Calculated properties

With transition-state theory on RPBE//r2SCAN+rVV10, we obtain for the reaction O-SnCl3* + H2O → O-SnCl2(OH)* + HCl (co-reactant's ligand exchange; following O-H* + SnCl4 → O-SnCl3* + HCl; the grafted Sn is bonded to one O of the surface) on α-cristobalite SiO2(101) with 4.9 single silanols per nm² (1.63 nm² cell) (remark: r2SCAN+rVV10 missed its lab check on barriers) a log10 reaction rate (s⁻¹ per free site, from the gas, 1 Torr, 200 °C) of -0.7, a log10 reaction rate (s⁻¹ per free site, from the gas, 1 Torr, 300 °C) of -0.3, a log10 reaction rate (s⁻¹ per free site, from the gas, 1 Torr, 400 °C) of -0.1, a lg(k/s⁻¹) for passage over the barrier from the adsorbed state at 100 °C of 2.0, a lg(k/s⁻¹) for passage over the barrier from the adsorbed state at 200 °C of 4.1 and a lg(k/s⁻¹) for passage over the barrier from the adsorbed state at 300 °C of 5.5.
With transition-state theory on HSE06-D3(BJ)//r2SCAN+rVV10 with a CCSD(T) cluster correction, we obtain for the etch step (*Ge)2(*GeF)GeF + H2O(g) → (*Ge)2(*GeF)Ge(OH) + HF(g) (H2O replacing F) on fluorine-passivated Ge(100)-2×1 surface with one fluorine atom on each dimer atom (1.28 nm² surface cell) (remark: r2SCAN+rVV10 missed its lab check on barriers) a log10 reaction rate (s⁻¹ per free site, from gas, 1 Torr, 25 °C) of -3.0, a log10 reaction rate (s⁻¹ per free site, from gas, 1 Torr, 250 °C) of -1.0, a log10 reaction rate (s⁻¹ per free site, from gas, 1 Torr, 600 °C) of 0.2, a log10 of the rate constant in s⁻¹ for passage from the adsorbed state through the TS at 25 °C of -2.5, a log10 of the rate constant in s⁻¹ for passage from the adsorbed state through the TS at 250 °C of 3.6 and a log10 of the rate constant in s⁻¹ for passage from the adsorbed state through the TS at 600 °C of 6.8.